Within HISS, an Y3GeTe2(100) slab in Immm (t_film = 8.4 Å) is found to have an electronic DOS in a window of about ±0.2 eV centered on the Fermi energy of 0.455 states/eV per atom. Within DFT-HSE06, a (100) film of RuZn3 (about 7 Å thick, with Ag for the outermost Zn) (remark: doubtful) is found to have a WF of 4.3 eV. The (010) surface of CdSn5Se6 in C2/m (18.8 Å film) was studied in HISS, where its IP equals 4.7 eV. Within r2SCAN+rVV10, a Hf-on-Mo substitution in TaWMo2Se8 in P-6m2 (1/6 substitution) is found to have an electronic DOS in a window of about ±0.4 eV centered on the Fermi energy of 0.329 states/eV per atom. A neutral Xe interstitial in BaCo2Ga9 in P6/mmm (24-atom cell, μi = μi(pure element)) was studied in SevenNet-l3i5 (machine-learned potential), where its E_f equals 5.1 eV. Within DFT (LDA), PdNiPtSi2 in Pmc21 is found to have an electronic DOS in a window of about ±0.4 eV centered on the Fermi energy of 0.198 states/eV per atom. a Ga4AlP3As2(11-20) slab in R3m (t_film = 3.9 Å) was studied in HISS+SOC, where its IP equals 6.3 eV. Within HSE06+D3(BJ), V2CdBr6 in C2/m is found to have a highest spin magnetic moment among all atomic sites of 2.686 μB. an AgBGeO4(100) slab in I-4 (t_film = 9.7 Å) was studied in DFT-HSE06, where its electron affinity equals 2.9 eV. A Hf-on-Y substitution in LaYSeS in R3m (1/7 substitution) was studied in DFT-PBEsol, where its electronic DOS in a window of about ±0.4 eV centered on the Fermi energy equals 0.469 states/eV per atom. Within mBEEF, a Mg4CuZn(100) slab in I422 (t_film = 13.1 Å) (remark: doubtful: it includes the strain energy of another functional's geometry) is found to have a specific surface energy of 1.0 J m-2. Within DFT-HSE06, the (110) surface of CoAsO4 in Imma (10.0 Å film) is found to have a calculated minimum direct energy gap of 3.680 eV. Within SCAN+rVV10, a neutral Ti vacancy (13-fold site) in Ti6VSb2 in P-62m (27-atom cell) is found to have an electronic DOS in a window of about ±0.4 eV centered on the Fermi energy of 0.998 states/eV per atom. Within DFT-r2SCAN, the (11-20) surface of Hf4AuGaN2 in P-6m2 (4.8 Å film) is found to have a mean nearest-neighbour distance of 2.294 Å, a slab thickness between the outermost nuclei of 3.704 Å and a min. internuclear distance of 2.062 Å. Within DFT-HSE06, LaPd2Al3 in P6/mmm is found to have an electronic DOS in a window of about ±0.4 eV centered on the Fermi energy of 0.376 states/eV per atom. A neutral S vacancy (site 2 of 4) in TaMoS4 in R3m (calculated in a cell of 24 atoms) was studied in r2SCAN+D3(BJ)-ATM+SOC, where its electronic DOS in a window of about ±0.4 eV centered on the Fermi energy equals 0.199 states/eV per atom. Within PBEsol+DMFT, a Ga-on-Mn substitution (11-fold site) in Mn2Ge in P63/mmc (1/24 substitution) is found to have a largest local d moment surviving at long times in the paramagnet of 3.247 μB and a largest equal-time local magnetic moment of any d shell of 3.467 μB. A neutral H vacancy in Cs3H2Br in P-3m1 (calculated in a cell of 24 atoms) was studied in optB88-vdW, where its net spin magnetic moment per cell equals 1 μB and its highest spin magnetic moment among all atomic sites equals 0.135 μB. PdPt5Sn8 in P2/m was studied in MACE-MPA-0 (machine-learned potential), where its average volume per atom equals 22 Å³/atom. A (100) surface slab of WIr3 (thickness ≈ 9 Å, indexed as {0001} in the underlying hexagonal cell, Co substituted for the outermost Ir) was studied in DFT-PBEsol, where its mean nearest-neighbour distance equals 2.509 Å, its height difference Δz between the highest and lowest atoms equals 6.183 Å and its distance from a substituted site to the nearest host atom in the film equals 2.478 Å. Hf3ZrN in Pm-3m was studied in r2SCAN+SOC, where its electronic DOS in a window of about ±0.4 eV centered on the Fermi energy equals 0.792 states/eV per atom. A K-on-Sr substitution (next to 4 Rh and 4 Si) in Sr2Rh2GeSi in P4mm (1/8 substitution) was studied in SevenNet-0 (machine-learned potential) (remark: doubtful: it relaxed to a cell whose proportions differ from the given one's by over 8%), where its energy of substitution equals 1.1 eV. A neutral Tl vacancy in TlZnCl3 in C2/m (30-atom cell, μi = μi(pure element)) was studied in DFT-PBEsol, where its E_f equals 2.6 eV. Within mBEEF, an YMnFeSi2(100) slab in I-4m2 (t_film = 5.8 Å) is found to have an electronic DOS in a window of about ±0.2 eV centered on the Fermi energy of 0.566 states/eV per atom, a spin polarization near EF of 8.15 % and a highest spin magnetic moment among all atomic sites of 3.439 μB. Cs2IBr3 in Cm was studied in DFT-r2SCAN, where its B0 equals 9 GPa. Within SevenNet-l3i5 (machine-learned potential), Ir3Ni7 in C2/m (remark: without LO-TO splitting) is found to have a top zone-centre optical mode of 273 cm⁻¹. A Mg-on-Ag substitution in LaAgCdP2 in P3m1 (1/9 substitution) was studied in r2SCAN+rVV10, where its calculated max. energy gap near EF equals 0.877 eV and its calculated energy gap between occupied and unoccupied states equals 0.000 eV. Within PET-OMAD-S (machine-learned potential), HfTiC2 in Pmmn (remark: without LO-TO splitting) is found to have a top zone-centre optical mode of 684 cm⁻¹. A two-dimensional (2D) nanosheet of SbNbSe4 in C2/m (thickness 1 layer) was studied in rev-vdW-DF2, where its E_f equals -0.4 eV/atom. Within SevenNet-l3i5 (machine-learned potential), Nb2RhAu2 in Immm is found to have a B0 of 195 GPa. A Sn-on-Bi substitution in Bi2O2Te (bismuth oxytelluride) in I4/mmm (1/10 substitution) was studied in DFT (LDA) (remark: doubtful: it includes the strain energy of another functional's geometry), where its energy of substitution equals 0.1 eV. a SrO3(100) slab in Aea2 (t_film = 11.7 Å) was studied in EV93, where its electron affinity equals 1.4 eV.